r²SCAN predicts that a V_As centre in the near-interface region of Al<sub>2</sub>O<sub>3</sub> on cation-terminated In<sub>0.5</sub>Ga<sub>0.5</sub>As(001) (in the In<sub>0.5</sub>Ga<sub>0.5</sub>As slab, 4.8 Å away from its lower cation-terminated (001) boundary with Al<sub>2</sub>O<sub>3</sub> (interface no. 2), bonded neighbours 2 Ga and 2 In) (remark: one site in one model; one charge is only metastable; the same calculation in HSE06 missed its lab check) has a +3/+2 CTL relative to the In<sub>0.5</sub>Ga<sub>0.5</sub>As VBM of -0.11 eV, a +3/+1 CTL relative to the In<sub>0.5</sub>Ga<sub>0.5</sub>As VBM of -0.39 eV, a +2/+1 CTL relative to the In<sub>0.5</sub>Ga<sub>0.5</sub>As VBM of -0.67 eV, a +1/0 CTL relative to the In<sub>0.5</sub>Ga<sub>0.5</sub>As VBM of 0.48 eV, a +1/-1 CTL relative to the In<sub>0.5</sub>Ga<sub>0.5</sub>As VBM of 0.39 eV and a 0/-1 CTL relative to the In<sub>0.5</sub>Ga<sub>0.5</sub>As VBM of 0.29 eV.